Calculated properties

Compound; Case; Method; Remark; Result
model SiOCH: methylated a-SiO2, 2.8 Si-CH3 nm⁻², 1.4 OH nm⁻²; reaction OH* + toluidine → C7H8N* + H2O (toluidine = p-toluidine), slab cell with a surface area of 1.45 nm²; HSE06-D3(BJ)//r²SCAN+rVV10; "r2SCAN+rVV10 missed its lab check on barriers; one patch of a glass that a learned potential made; the slab may have a lower form"; "transition-state energy relative to the adsorbed state 1.99 eV; transition-state level, with the zero of energy at the separated reactants 0.84 eV"
Ru(0001) (clean surface); "reaction [C6H15O3Si]* + HfCp(NMe2)3 → NMe2* + [C6H15O3Si]Hf(C5H5)(NMe2)2* (HfCp(NMe2)3 = (cyclopentadienyl)tris(dimethylamido)hafnium) at a full inhibitor layer of trimethoxy(propyl)silane (bound by Si(nPr)(OMe)3 → SiC6H15O3* + ½ H2; 1.9 per nm²), slab cell with a surface area of 1.57 nm²"; r²SCAN+rVV10; not checked against measurements; reaction energy before product desorption, relative to the separated reactants 0.46 eV
monoclinic HfO2; substitutional Ti impurity at the Hf site, net spin moment: 0 μB for charge 0, 1 μB for charge -1; HISS; such values missed their lab check; emission linewidth at 0 K for electron capture by the 0 charge state 0.64 eV
Si(001)-(2×1):H surface, apart from the reacting sites; reaction SiH3Cl(g) → SiH3* + Cl* (dissociative adsorption) at the two atoms of one dimer (bare Si and bare Si), lateral cell area of 2.36 nm²; transition-state theory on HSE06-D3(BJ)//r²SCAN+rVV10 with a CCSD(T) cluster correction; r2SCAN+rVV10 missed its lab check on barriers; "log10(rate/s⁻¹) per free site from the gas at 1 Torr, 400 °C 2.4; log10(rate/s⁻¹) per free site from the gas at 1 Torr, 600 °C 2.4; log10(rate/s⁻¹) per free site from the gas at 1 Torr, 800 °C 2.4; log10(rate/s⁻¹) per free site from the gas at 1 Torr, 1000 °C 2.4; common logarithm of the rate constant in s⁻¹ for the adsorbed reactant to cross the barrier at 400 °C 10.1; common logarithm of the rate constant in s⁻¹ for the adsorbed reactant to cross the barrier at 600 °C 10.7"
InGaZnO4 quenched into the amorphous state at 270 K ps⁻¹; "Ga atom (neighbours O at 1.81, 1.83 and 1.84 Å; H at 1.62 Å; nearest metal Zn at 3.03 Å; 1.62 Å from the defect) at an O vacancy holding one H (charge +1; as H on metal; the missing O was bonded to 1 In, 1 Ga and 2 Zn; nearest metals Ga at 1.9 Å, Zn at 2.0 Å, In at 2.1 Å, Zn at 2.6 Å and Ga at 3.5 Å)"; r²SCAN ΔSCF; "not checked against measurements; a learned potential made the glass; without the cell's charged background, about 0.2 eV higher per unit of positive charge"; ΔEB(Ga 2p) with respect to the pristine-film Ga average -0.43 eV
pristine TiN(100); "reaction Ru(C6H6)(chd) → Ru(chd)* + C6H6* (and then C6H6 leaves to the gas; Ru(C6H6)(chd) = (benzene)(1,3-cyclohexadiene)ruthenium), surface cell area 1.16 nm², p = 10 Pa"; transition-state theory on r²SCAN+rVV10; not checked against measurements; "activation energy from the local Arrhenius slope for gaseous product desorption at 250 °C 0.79 eV; log10 of the prefactor of desorption of the gaseous product in s⁻¹ at 250 °C 15.6; log10 of the rate coefficient for desorption of the gaseous product in s⁻¹ at 250 °C 8.0"
gaseous TiCl4(NH3); name: amminetetrachlorotitanium; ωB97M-V//ωB97X-D3(BJ); -; "Ti-centred 3d character of the orbital holding the additional electron in the structurally relaxed anion 75 %; Cl-centred 3p character of the orbital holding the additional electron in the structurally relaxed anion 16 %; fraction of the relaxed anion's excess-electron orbital outside the occupied free-atom shells 8 %; root-mean-square orbital radius r_rms of the excess electron (relaxed anion) 1.3 Å"
pseudomorphic Cu film on Re(0001); 1-monolayer film; r²SCAN+rVV10; -; "E_vac − EF 4.60 eV; closest film–substrate contact to Re, first film layer 2.64 Å; q_Bader per atom (first layer) -0.06 e; magnitude of the Hirshfeld spin moment per top-layer atom 0.00 μ_B; d-band center of the top layer relative to the Fermi level -2.53 eV"
CH3C(CH2)CH2 adsorbed on the Mo (321) facet; -; rev-vdW-DF2; -; "shortest adsorbate-to-substrate C–Mo bond distance 2.22 Å; largest C-C bond length inside the adsorbate 1.50 Å"
the intermediate in the aqueous cleavage of the In-N bond of [In(OH)3-NH2]⁻ (a cluster model of InN in an alkali) by HF; "3 further explicit waters, etchant at 1 mol/L, a path on which the metal first binds the new group; at this point: with the bond whole and a new group other than water on the metal"; B3LYP-D4/C-PCM; -; "In–N(leaving group) distance 2.310 Å; In–F bond distance (new bond) 2.151 Å; entering group–reaction centre–leaving group bond angle 175 degrees"
loss of H⁺ from gas-phase SbH2(NH2)⁺ leaving neutral SbH(NH2); -; ωB97M-V//ωB97X-D3(BJ); not checked against measurements; ΔE of dissociation at 0 K 7.57 eV
INT2 for aqueous H3PO4-assisted Si–N hydrolysis of the Si3N4 model cluster Si(NH2)(OH)2-NH2; "3 further explicit waters, etchant at 1 mol/L, associative path; at this point: adduct"; ωB97M-V/SMD//B3LYP-D4; -; "Wiberg bond index of the Si–N bond to the leaving group 0.41; q_IAO(central Si) 1.82 e; IAO charge on the leaving N -0.77 e"
phosphorus–silver neutral-atom pair in isolation; pair energy minus the sum of the isolated-atom energies, lowest state found; scalar-relativistic PBE0; not checked against measurements; "E_int at R = 0.25 Å 7615.6 eV; E_int at R = 0.3 Å 5051.4 eV; E_int at R = 0.35 Å 3514.5 eV; E_int at R = 0.4 Å 2466.2 eV; E_int at R = 0.45 Å 1765.9 eV; E_int at R = 0.5 Å 1297.6 eV"
bilayer of a-HfO2 on top of a-InGaZnO4; "Zn atom (bonded to 5 O at 1.96 to 2.27 Å; 2.7 Å from the defect's centre; 0.3 Å into the amorphous InGaZnO4 from the interface) at an O vacancy with added H (charge +3; 0.2 Å into the amorphous InGaZnO4 from the interface) in a stack"; PBEsol ΔSCF on HSE06 geometries; "atoms' shifts narrowly missed their lab check; one small model of the interface; includes a wider rearrangement of the stack; atoms move off their sites; the passivant doesn't stay bonded at the defect"; "EB − ⟨EB⟩ for Zn 2p (average taken inside the amorphous InGaZnO4 without the defect) -0.18 eV; initial-state contribution to the Zn 2p core-level shift relative to the mean line position inside defect-free amorphous InGaZnO4 -0.19 eV; Zn 2p binding energy shift arising from final-state effects, relative to the average line inside the amorphous InGaZnO4 in the absence of the defect 0.01 eV"
Ce-substituted Pca2₁ Hf0.5Zr0.5O2, 6.25% of cation sites; (111)-oriented film, ε = +2% (biaxial), one Hf15Zr15Ce2O64 special quasirandom structure, monodomain, x1 along the long cell axis, x3 along P referenced to fluorite; DFT-LDA; not checked against measurements; "elastic stiffness coefficient c44 (Voigt notation) 82 GPa; elastic stiffness coefficient c55 (Voigt notation) 75 GPa; elastic stiffness coefficient c66 (Voigt notation) 113 GPa"
amorphous In-Zn oxide (In:Zn = 2:1); "O atom (bonded to 3 In and 1 Zn; 2.68 Å from the defect) at interstitial H (charge -1; as a hydroxyl; nearest metals In at 2.3 Å, Zn at 2.3 Å, In at 2.4 Å, In at 2.5 Å and In at 2.9 Å)"; HSE06 on r²SCAN geometries; "such values missed their lab check; a learned potential made the glass; it may ionize in a larger cell; metals trap two of the electrons, and in HSE06 such forms are almost never as stable as charge +1; includes a lasting rearrangement of the glass"; ¹⁷O C_Q 2.97 MHz
the reaction Cu(dmap)2* → Cu(CH3N(CH3)CH2C(CH3)O)(dmap)* + H* on Al-terminated θ-CuAl2(001) precovered with 21.9 Cu per nm²; 1.83 nm² cell, dmap: 1-dimethylamino-2-propoxide; harmonic transition-state theory on rev-vdW-DF2; "this method missed its lab check on clean surfaces' barriers; the surface itself rearranges; a bond is so stretched that an adsorbate may be little more than its pieces; the layer has a lower arrangement that the search missed; the barrier may be far too high, as the path may not begin at the reactant's lowest pose; the layer rearranges into a lower form than its reference; the layer is metastable; may be too fast, as any rise to the separated fragments isn't counted"; "log10 k_fwd (s⁻¹) at 200 °C 1.0; log10 k_fwd (s⁻¹) at 300 °C 3.2; log10 k_fwd (s⁻¹) at 400 °C 4.8"
a-TiO2 slab with 4.1 surface OH per nm²; reaction O-H* + SiMe3(NMe2) → O-SiMe3* + HNMe2 (SiMe3(NMe2) = (dimethylamino)trimethylsilane), slab cell with a surface area of 1.46 nm²; HSE06-D3(BJ)//r²SCAN+rVV10; "not checked against measurements; one patch of a glass that a learned potential made"; "reaction energy before product desorption, relative to the separated reactants -1.78 eV; reaction energy to the fully separated products, referenced to the separated reactants -1.38 eV; ΔE_des (gaseous product) 0.39 eV"
interstitial O2 molecule in amorphous In-Ga-Zn oxide (In:Ga:Zn = 3:2:1); cavity-adjacent position occupied in the 0 charge state by spin-triplet O2, both O atoms uncoordinated by metal; HISS; "a learned potential made the glass; not checked against measurements, and a related check on crystals missed; one site in one model"; "(−2/0) CTL below the CBM 0.88 eV; (−1/0) CTL below the CBM 0.91 eV; (−2/−1) CTL below the CBM 0.86 eV"
gaseous ScCp2(vinyl); -; PBE0-D3(BJ); -; "shortest Sc-C bond in the coordination sphere of the central atom 2.221 Å; maximum Sc-C distance between the central atom and its ligands 2.468 Å; partial charge on the central Sc from IAO population analysis 1.31 e; central-atom Sc charge from Bader charge analysis 1.84 e"
HCHO adsorbed on the Co (0001) facet; -; RPBE//rev-vdW-DF2; the same calculation in rev-vdW-DF2 missed its lab check; "E_ads (negative if bound) -0.25 eV; reaction energy to form it from the gases CH4, H2O and H2 2.12 eV"
aqueous species Y(HPO4)(H2O)7⁺; "dodecahedral, singlet, ligand bound by 1 phosphoryl O, protonated at phosphoryl O; ligand, in any protonation state: phosphate"; B3LYP-D4/C-PCM with 12 explicit outer waters; -; "mean length of the Y–O bonds to the ligand's phosphoryl donors 2.322 Å; average yttrium–water bond length 2.421 Å; number of solute–H···OH₂ hydrogen bonds to the outer waters 9; number of H-bonds accepted from outer-shell waters 8"
In-Ga-O in the amorphous phase (In:Ga at. ratio 1:2); "O atom (neighbours Ga at 1.90 Å (which has 5 O), In at 2.04 Å (6 O), In at 2.07 Å (5 O); 3.62 Å from the defect) at an O vacancy (charge 0; the missing O was bonded to 1 In and 2 Ga; nearest metals Ga at 1.4 Å, Ga at 2.0 Å, In at 2.1 Å, Ga at 3.4 Å and Ga at 3.4 Å)"; LAK ΔSCF on r²SCAN geometries; "not checked against measurements; a learned potential made the glass"; ΔEB(O 1s) with respect to the pristine-film O average -0.51 eV
an extra Al atom in phosphosilicate glass with one P to eight Si; charge +1, Fermi level at mid-gap, mean over cells' lowest sites; r²SCAN+rVV10 on r²SCAN geometries; "not checked against measurements; the glass is a bond-switching model"; "solution energy relative to bulk Al -1.84 eV; solution energy relative to a free aluminum atom -5.57 eV"
the gas-phase dissociative electron attachment e⁻ + NiCl2(NMe3) → NiCl2⁻ + NMe3; -; B2GP-PLYP-D3(BJ)//ωB97X-D3(BJ); not checked against measurements; thermochemical threshold Eth(0 K) -1.95 eV
3C-SiC; substitutional In impurity at the C site; r²SCAN with HSE06 band edges; this method missed its lab check; "(+1/+2) CTL above the VBM 1.32 eV; (+1/+2) CTL below the CBM 0.91 eV; (0/+1) CTL above the VBM 1.75 eV; (0/+1) CTL below the CBM 0.48 eV"
Σ5 (210)[001] symmetric tilt grain boundary of Cu3Au-type Al3Sc with substitutional Mg on Sc sites; GB solute coverage = 0.89 atoms nm⁻²; r2SCAN meta-GGA; not checked against measurements; E_seg (best site, relative to the matching site in bulk Al3Sc, negative if bound) -0.45 eV
the gas-phase dissociative ionization e⁻ + SiMe3(NHMe) → SiMe2(NHMe)⁺ + CH3 + 2 e⁻; -; CCSD(T)//ωB97X-D3(BJ); not checked against measurements; thermochemical threshold Eth(0 K) 9.41 eV
amorphous mixed oxide of indium, gallium and zinc in the atomic proportions 2:1:1; "O atom (bonded to 2 In and 1 Ga; 2.95 Å from the defect) at an O vacancy holding one H (charge +1; as H on metal; the missing O was bonded to 1 In, 1 Ga and 1 Zn; nearest metals Ga at 1.8 Å, In at 2.3 Å, Zn at 2.6 Å, Ga at 3.3 Å and Zn at 3.5 Å)"; r2SCAN meta-GGA; "not checked against measurements; a learned potential made the glass; without the cell's charged background, about 0.2 eV higher per unit of positive charge; with the core hole its sign may differ"; "O 1s XPS binding energy shift (initial-state approximation) referenced to the mean of all O sites in the defect-free film 0.20 eV; initial-state O 1s core-level shift (CLS) from the same atom's binding energy in the pristine structure 0.11 eV"
diamond-cubic Ge; single vacancy, net spin moment: 1 μB for charge -3, 0 μB for charge -4; DD-r²SCAN; "one charge would lose its carrier to a band; such values missed their lab check"; "relaxation energy in charge state -3, from the equilibrium geometry of charge state -4 0.05 eV; Huang-Rhys parameter for charge state -3, from the relaxed geometry of charge state -4 4.9; energy of the effective phonon mode at charge -3, 1D configuration coordinate for the -3/-4 transition 11 meV; relaxation energy in charge state -4, from the equilibrium geometry of charge state -3 0.07 eV; Huang-Rhys parameter for charge state -4, from the relaxed geometry of charge state -3 5.7; energy of the effective phonon mode at charge -4, 1D configuration coordinate for the -3/-4 transition 11 meV"
SiO2/Si(001) interface at a compressive biaxial strain of 1.5%; "O atom (bonded to 2 Si at 1.59 to 1.65 Å with an angle of 163°; 1.6 Å from the defect's centre; 0.3 Å into the amorphous SiO2 from the interface) at a Si dangling bond (backed by two Si and one O) (charge +1; 1.0 Å into the Si from the interface) in a stack"; HSE06 hybrid DFT; one small model of the interface; ground-state IAO charge of O -0.86 e
Si0.5Ge0.5(100)-(2×1), with one H on each dimer atom; "C atom (in C2H5O2; bonded to 3 H and C) of reacted acetic acid (turned into C2H5O2 (with H from the slab, on Si)), coverage 0.82 per nm²"; r²SCAN ΔSCF on r²SCAN+rVV10 geometries; "not checked against measurements; one random arrangement of the alloy; other products may be lower"; "ΔBE(C 1s) vs. C bonded to 3 H and C in AcOH(g) -1.64 eV; initial-state C 1s binding energy shift with respect to C bound to 3 H and another C in gaseous AcOH -0.15 eV; C 1s final-state shift vs. C with 3 H and one C as nearest neighbors in AcOH vapor -1.49 eV"